Computed values

According to transition-state theory on rev-vdW-DF2//r²SCAN+rVV10, the reaction O-H* + HfCpCl3 → O-HfCl3* + CpH (HfCpCl3 = trichloro(cyclopentadienyl)hafnium) at a full inhibitor layer of bis(dimethylamino)dimethylsilane (bound by SiMe2(NMe2)2 + H* → SiC4H12N* + C2H7N; 2.1 per nm²) on non-crystalline SiO2 with 4.1 surface OH groups per square nanometer (1.45 nm² cell, gas at 10 Pa) (remark: not checked against measurements; an unconfirmed saddle; one patch of a glass that a learned potential made; the separated products may be too high; the slab has a lower form; with estimated vibrations) has a common logarithm of the net per-site reaction rate in s⁻¹ at 150 °C, competition from other reactions ignored of -20.0, a common logarithm of the net per-site reaction rate in s⁻¹ at 250 °C, competition from other reactions ignored of -16.7 and a common logarithm of the net per-site reaction rate in s⁻¹ at 350 °C, competition from other reactions ignored of -14.4.
At the transition-state theory on rev-vdW-DF2//r²SCAN+rVV10 level, the reaction [C2H5S]* + Ru(EtCp)2 → EtCp* + [C2H5S]Ru(EtCp) (Ru(EtCp)2 = bis(ethylcyclopentadienyl)ruthenium) at a full inhibitor layer of diethyl disulfide (bound by Et2S2 → 2 C2H5S*; 2.5 per nm²) on Ru(0001) (clean surface) (1.57 nm² cell, gas at 10 Pa) (remark: not checked against measurements; from a constrained structure, not a true saddle; the final products' energy is unknown; with estimated vibrations) shows a common logarithm of the net per-site reaction rate in s⁻¹ at 150 °C, competition from other reactions ignored of -42.3, a common logarithm of the net per-site reaction rate in s⁻¹ at 250 °C, competition from other reactions ignored of -34.5 and a common logarithm of the net per-site reaction rate in s⁻¹ at 350 °C, competition from other reactions ignored of -29.2.
According to transition-state theory on HSE06-D3(BJ)//r²SCAN+rVV10, the reaction [C5H7O2]* + Ti(NMe2)4 → NMe2* + [C5H7O2]Ti(NMe2)3 (Ti(NMe2)4 = tetrakis(dimethylamido)titanium) at a full inhibitor layer of acetylacetone (enol) (bound by Hacac + NH2* → C5H7O2* + NH3; 3.4 per nm²) on amorphous Si3N4 with 4.3 NH2 and 4.3 NH per nm² (1.16 nm² cell, gas at 10 Pa) (remark: not checked against measurements; from a constrained structure, not a true saddle; its edge-sharing tetrahedra may be unusually reactive; one patch of a glass that a learned potential made; the final products' energy is unknown; the slab has a lower form; with estimated vibrations) has a common logarithm of the net per-site reaction rate in s⁻¹ at 150 °C, competition from other reactions ignored of -64.8, a common logarithm of the net per-site reaction rate in s⁻¹ at 250 °C, competition from other reactions ignored of -53.2 and a common logarithm of the net per-site reaction rate in s⁻¹ at 350 °C, competition from other reactions ignored of -45.3.
At the transition-state theory on rev-vdW-DF2//r²SCAN+rVV10 level, the reaction [C5H7O2]* + MoOCl4 → Cl* + [C5H7O2]MoOCl3* at a full inhibitor layer of acetylacetone (enol) (bound by Hacac + OH* → C5H7O2* + H2O; 3.6 per nm²) on non-crystalline Al2O3 with 7.2 surface OH groups per square nanometer (1.11 nm² cell, gas at 10 Pa) (remark: not checked against measurements; a higher saddle may lie on the way; a product has no bond to the surface, and might desorb; an unconfirmed saddle; one patch of a glass that a learned potential made; the adsorbed precursor is ionized, so this holds only at about one per cell; the slab has a lower form; with estimated vibrations) shows a common logarithm of the net per-site reaction rate in s⁻¹ at 250 °C, competition from other reactions ignored of -23.9, a common logarithm of the net per-site reaction rate in s⁻¹ at 400 °C, competition from other reactions ignored of -18.7 and a common logarithm of the net per-site reaction rate in s⁻¹ at 550 °C, competition from other reactions ignored of -15.4.